First-principles data

[RPBE] normal Si-O bond near the interface of a-SiO2 on beta-Ga2O3(-201), 1.7 Å into the amorphous SiO2 from interface 1, total charge 0, reaction: Si-O + H2 → Si-H + H-O (remark: one path at one site in one model; the bonds that change differ from those named; an end point may not be fully relaxed; more than one step, with one saddle converged; not checked against measurements): transition-state energy relative to the isolated neutral site and gas-phase H2 = 2.17 eV
[r2SCAN] Zn substituting for Al at the (112)[1-10] symmetric tilt grain boundary in θ-CuAl2, one solute atom per 0.83 nm² (remark: not checked against measurements; the fracture surfaces are metastable): change in Griffith work of interfacial separation per solute atom (Rice-Wang, negative if embrittling), solute at the energetically preferred site on either fracture surface = -0.21 eV, change in work of separation per unit area (solute at its most stable site on either fracture surface) = -0.04 J/m^2, E_seg^FS (substitutional in bulk CuAl2 → lowest-energy site on either fracture surface, negative = bound) = -0.53 eV
[LAK on r2SCAN geometries] amorphous In-Ga-Zn-O (In:Ga:Zn = 2:1:1), O vacancy with one H 3.2 Å away (charge 0; as H on metal; the missing O was bonded to 2 Ga and 1 Zn; the metals nearest to the vacant site are Ga at 1.8 Å, In at 1.9 Å, Zn at 1.9 Å, Ga at 3.2 Å and Ga at 3.3 Å) (remark: not checked against measurements; a learned potential made the glass; this form is never the stable one in HSE06): standard deviation of the full EPR spectrum due to In, Ga and H hyperfine splittings = 98.9 mT, root-mean-square width of the entire electron spin resonance spectrum arising from indium, gallium and hydrogen hyperfine interactions (neglecting the nucleus that broadens it most) = 70.3 mT, participation ratio P of the spin distribution (~170-atom cell, whole cell = 1) = 0.045
[HSE06] interstitial H near the interface of SiO2 on 4H-SiC(1-100), 1.8 Å into the 4H-SiC from interface 2, bonded to 1 Si at charge +1, bonded to 1 Si at charge -1 (remark: one site in one model; involves a charge that breaks a bond of the interface's own; the defect moves or rebonds away from this site): total spin magnetic moment (q = -1) = 0.00 μ_B, nearest-neighbour distance of the H atom (H–Si), q = -1 = 1.435 angstrom, intrinsic atomic orbital charge, H atom, q = -1 = -0.13 e
[LC-ωPBE-D3(BJ)/SMD//B3LYP-D4] the aqueous cleavage of the Ta-O bond of TaO(OH)2-OTaO(OH)2 (a cluster model of Ta2O5) by H3PO4, 6 further explicit waters, etchant at 1 mol/L, a path on which the metal first binds the new group (remark: this method missed its lab check; the metal has fewer neighbors than in many solids, so may react far more easily than its film; the metal may hold too few waters; ωB97M-V's barriers on metals are below measured ones; forms with a further bridge, which can be much lower, were left out): Gibbs energy of activation at 25 °C taken as the largest increase from the reactants or any preceding minimum = 72.0 kJ/mol, log10 k (Eyring, per bond, k in s⁻¹, 25 °C, 1 M etchant) = 0.2
[PBE0-D3(BJ)//ωB97X-D3(BJ)] gas-phase dissociation YCl2(NEt2) → YCl2 + NEt2 (remark: not checked against measurements): ΔE_diss(0 K) = 3.67 eV
[PBEsol on HSE06 geometries] SiO2/Si(001) system with nitrogen incorporation, regular Si-Si bond with added N (charge 0; spin moment 1 μB; 1.2 Å into the Si from the interface; nearest its centre are N at 0.1 Å, Si at 1.6 Å and Si at 1.6 Å) in a stack (remark: atoms' shifts narrowly missed their lab check; one small model of the interface): defect-induced initial-state Si 2p core-level shift for one atom 3.2 Å from the defect center = 0.01 eV, defect-induced initial-state Si 2p core-level shift for one atom 3.3 Å from the defect center = 0.04 eV, initial-state Si 2p BE shift due to the defect for the atom with the lower of 2 distinct values 3.4 Å from its center = -0.10 eV, defect-induced Si 2p core-level binding energy shift (initial-state approximation, single atom at 3.4 Å from the defect centre, higher-valued of 2 groups there) = 0.04 eV, defect-induced initial-state Si 2p core-level shift for one atom 3.8 Å from the defect center = -0.01 eV, defect-induced initial-state N 1s core-level shift for one atom 4.0 Å from the defect center = -0.04 eV
[HISS] interstitial O near the interface in model 2 of a-SiO2 on a-InGaZnO4, 0.4 Å into the amorphous SiO2 from interface 2, bonded to 2 O at charge +2, bonded to 1 Si + 2 Zn at charge -2 (remark: one site in one model; shallow levels aren't counted; includes a wider rearrangement of the stack; the defect moves or rebonds away from this site): stable defect charge at EF − EV = 0, with EV that of a-InGaZnO4 = 2 e, stable charge state with the Fermi level at the conduction band minimum of a-InGaZnO4 = -2 e
[r2SCAN ΔSCF] amorphous indium zinc oxide with an atomic In:Zn ratio of 1:5, O atom (neighbours Zn at 1.99 Å (which has 4 O), Zn at 2.02 Å (4 O), Zn at 2.05 Å (4 O), Zn at 2.20 Å (4 O)), defect-free, quenched sample 5 (remark: not checked against measurements; a learned potential made the glass): O 1s BE shift vs. mean O BE of the defect-free film = -0.15 eV
[r2SCAN] bixbyite In2O3, complex formed by a vacancy on the In sublattice and substitutional Zn on the In site (V_In–Zn_In), on the In site with 6 O neighbours at a mean 2.18 Å and the In site with 6 O neighbours at a mean 2.19 Å, net spin 3 μB at charge +1 and 2 μB at charge 0 (remark: the same atoms are lower as another defect; the spin is unsure; such barriers missed their lab check, and real ones can be far lower): Marcus electron-capture barrier, q = +1 = 0.63 eV
[rev-vdW-DF2] N2H4(ads) → 2 NH2(ads) on Ru(0001) with 5.9 preadsorbed Cl atoms per nm², 1.02 nm² cell (remark: this method missed its lab check on clean surfaces' barriers): reaction barrier measured from the adsorbed reactant = 0.49 eV, reverse barrier referenced to the products adsorbed separately = 1.58 eV, coverage-induced shift of the transition-state energy from its clean-surface value, both relative to the gas phase = 0.09 eV
[r2SCAN on HSE06 geometries] HfO2 [Pca21], Ti on Hf's site, charge +1, spin 1/2, about C1 symmetry, nucleus: O with 1 Ti at 1.89 Å and 2 Hf at 2.22 to 2.52 Å, 2.29 Å from the atom with the most spin (remark: a lower, rearranged state exists; the electron may be partly the host's own): nuclear quadrupole coupling constant of ¹⁷O = -5.43 MHz, spin-up minus spin-down electron count in the atom's Voronoi cell = 0.371 electrons
[r2SCAN] HfC [Fm-3m, cubic], B at an interstitial site (B_i), most stable site, B next to 3 C and 1 Hf (remark: rough, from a coarse k-mesh): relaxation volume = 7.4 Å^3
[HSE06] zinc-blende GaP [F-43m, cubic], substitutional Br on the P site (Br_P): transition level ε(+2/+1) measured from the VBM = 1.64 eV, transition level ε(+2/+1) measured down from the CBM = 0.62 eV, transition level ε(+1/0) measured from the VBM = 1.96 eV, transition level ε(+1/0) measured down from the CBM = 0.30 eV
[r2SCAN-D4//ωB97X-D3(BJ)] reactant complex (RC) for the abstraction InCl3(g) + GeH3(g) → InCl2(g) + GeH3Cl(g), doublet (remark: not checked against measurements): enthalpy change from the free reactants at 298 K = -52.2 kJ/mol
[PBEsol] a (100) superlattice of anatase TiO2 and HfO2, 3 and 1 cation planes in turn, stress-free, space group P21/m, the ideal anatase cell's axes (remark: the same calculation in PBEsol on the r2SCAN+rVV10 structure missed its lab check): ε∞,aa = 6.18, optical dielectric constant along the b axis = 5.99, optical dielectric constant along the c axis = 5.61
[PBE0-D3(BJ)/SMD//B3LYP-D4] wet-etch step in which HF in water breaks the Ge-Se bond of the GeSe cluster model GeH2(OH)-SeGeH3, 3 further explicit waters, etchant at 1 mol/L, associative path (remark: this method missed its lab check; the change with temperature is unreliable): log10 k (Eyring, per bond, k in s⁻¹, 80 °C, 1 M etchant) = 1.9
[r2SCAN+rVV10//rev-vdW-DF2] solid Re(C5H4I)(CO)3 (C5H4I has SMILES Ic1cc[cH-]c1), molecular crystal, space group P212121, 4 formula units per primitive cell (remark: the same calculation in rev-vdW-DF2 missed its lab check on differences between like compounds): electronic energy change on sublimation (no vibrational terms) = 108.0 kJ/mol, ΔH_sub(298 K) = 102.8 kJ/mol
[HSE06] beta-Si3N4 [P63/m], Ti on Si's site next to interstitial H, net spin 1 μB at charge 0 and 0 μB at charge -1, in a metastable form at charge 0 (remark: a lower electronic state was found; such energies were too low in their lab check): vertical defect-to-conduction-band transition energy, initial charge -1 = 5.56 eV, vertical optical emission energy, defect to valence band, charge -1 before capture = 0.20 eV
[RPBE//rev-vdW-DF2] reaction Ru(acac)2(CO)2* → Ru(acac)(CO)2* + acac* on Al-terminated RuAl(100) precovered with 14.9 Al per nm², 1.61 nm² cell, acac: acetylacetonate (remark: the layer is metastable; DFT didn't follow the whole path): transition-state energy referenced to the vapour-phase reactant = 0.69 eV
[LC-ωPBE-D3(BJ)/SMD//B3LYP-D4 with no outer waters] aqueous conversion of [Cu(C9H6NO)(H2O)] (distorted T-shaped, singlet, ligand bound by 1 phenolic O and 1 ring N) to [Cu(C9H7NO)(OH)] (T-shaped, singlet, ligand bound by 1 phenolic OH and 1 ring N, protonated at coordinated phenolic O), balanced by liquid water; ligand, in any protonation state: 8-hydroxyquinolinate (remark: not checked against measurements): standard Gibbs free energy change at 25 °C = 10.2 kJ/mol
[RPBE at r2SCAN's lattice] cubic GaSb, H at an interstitial site (H_i), charge +1, C3v symmetry: H–Sb bond length at the defect (64-site supercell, single k-point) = 1.784 angstrom
[r2SCAN+rVV10] InF3(01-12), ligand transfer F* + AlH(CH3)2 → H* + AlF(CH3)2, which hands H to a top In atom (originally bonded to 6 F), 1.17 nm² cell (remark: this method missed its lab check on barriers; no saddle was found; the barrier from the intact adsorbed state is unknown): forward activation energy, relative to the initial state (IS) = 0.00 eV, effective barrier including desorption, defined as the largest rise from any state to a later state = 1.93 eV
[rev-vdW-DF2] one zirconium atom incorporated in MnP-type RhSi at the silicon lattice site 1.4 Å below the (011) surface terminated by silicon, axes b < a < c (remark: this method missed its lab check on pure metals; a whole plane shifted sideways, so it may depend on the slab's size; reference state: a whole plane shifted sideways, so it may depend on the slab's size): E_seg (vs. equivalent site 4.2 Å deep, negative when this site is preferred) = -0.09 eV
[RPBE on rescaled rev-vdW-DF2 geometries] outward diffusion of carbon at the ε-TaN(10-11) surface with N termination, 1.2 C atoms/nm², from its most stable site up to 2.15 Å deep to that on the surface (remark: not checked against measurements; a host atom moved far off its site; metastable, as a structure with a displaced host atom lies lower): overall ΔE‡ (no ZPE correction) = 1.17 eV
[rev-vdW-DF2] CH3OH* → CH3O* + H* on Mo(110) already carrying 8.9 × 10¹⁴ Cl adatoms/cm², 1.12 nm² cell (remark: not checked against measurements; the layer rearranges into a higher form than its reference, and a lower one may exist): reaction energy at infinite separation of the adsorbed species = -0.77 eV
[HSE06 + transition-state theory with a kT/h prefactor] threefold-coordinated N with a dangling bond (bonded to two Ga and one Al) near Si3N4/Al0.25Ga0.75N interfaces on polar Al0.25Ga0.75N faces, 0.9 Å into the Al0.25Ga0.75N from interface 2, the N face, (000-1), of Al0.25Ga0.75N against Si3N4, total charge +1, reaction: N-H + H on an anion → bare N + H2 (remark: one path at one site in one model; a lower spin state wasn't relaxed; not checked against measurements): order of magnitude, log10(k/s⁻¹), of the forward rate with zero-point vibrational energy correction at 125 °C = -58.6, order of magnitude, log10(k/s⁻¹), of the forward rate with zero-point vibrational energy correction at 400 °C = -29.2
[ωB97M-V/SMD//B3LYP-D4] cleavage by aqueous HF of the Sn–N bond in a SnF3-NHSn(OH)3 cluster modeling the oxidized surface of tin nitride, 3 further explicit waters, etchant at 1 mol/L, a path on which the metal first binds the new group (remark: this method missed its lab check; the change with temperature is unreliable; rough, as its top isn't a saddle; the metal has fewer neighbors than in many solids, so may react far more easily than its film; the metal may hold too few waters; ωB97M-V's barriers on metals are below measured ones; forms with a further bridge, which can be much lower, were left out): Gibbs energy of activation at 80 °C taken as the largest increase from the reactants or any preceding minimum = 95.2 kJ/mol, log10 k (Eyring, per bond, k in s⁻¹, 80 °C, 1 M etchant) = -1.2
[HSE06] C [Fd-3m, cubic], substitutional Au dopant (Au_C), charge -2, spin 1/2, about Cs symmetry, nucleus: C with 3 C at 1.47 to 1.50 Å and 1 Au at 1.91 Å, 3.07 Å from the atom with the most spin, mean of 2 alike: A(¹³C) principal value (smallest in magnitude) = -2.29 MHz, principal ¹³C hyperfine coupling constant of intermediate magnitude = -3.48 MHz, largest-magnitude principal value of the ¹³C hyperfine tensor = 18.0 MHz, core-polarization correction to the ¹³C Fermi-contact hyperfine coupling = -7.80 MHz
[r2SCAN] amorphous gallium zinc oxide with an atomic Ga:Zn ratio of 2:1, O atom (bonded to 2 Ga and 2 Zn; 2.91 Å from the defect) (the higher in shift of 2 such) at an O vacancy holding one H (charge +1; as H on metal; the missing O was bonded to 3 Ga; nearest metals Ga at 1.6 Å, Ga at 2.7 Å, Ga at 3.2 Å, Ga at 3.4 Å and Zn at 3.4 Å) (remark: not checked against measurements; a learned potential made the glass; without the cell's charged background, about 0.2 eV higher per unit of positive charge; with the core hole its sign may differ): initial-state O 1s core-level shift (CLS) from the mean O binding energy in the defect-free film = 0.30 eV, defect-induced initial-state shift in the O 1s binding energy of the same atom = -0.03 eV
[rev-vdW-DF2] dissociation of Co(CO)4* into Co(CO)3* and CO* on the Si-terminated CoSi2(111) slab precovered by N(CH3)2 at 2.7 per nm², 1.12 nm² cell (remark: this method missed its lab check on clean surfaces' barriers): reaction barrier measured from the adsorbed reactant = 0.37 eV, transition-state energy referenced to the vapour-phase reactant = -1.62 eV
[PBEsol on HSE06 geometries] wurtzite ZnO [P63mc, hexagonal], complex formed by substitutional S on the O site and substitutional Ag on the Zn site (S_O–Ag_Zn), charge 0, spin 1/2, about C3v symmetry, nucleus: Zn with 4 O at 1.97 to 2.02 Å, 4.69 Å from the atom with the most spin: quadrupole coupling constant of ⁶⁷Zn = 6.81 MHz, spin-up minus spin-down electron count in the atom's Voronoi cell = 0.006 electrons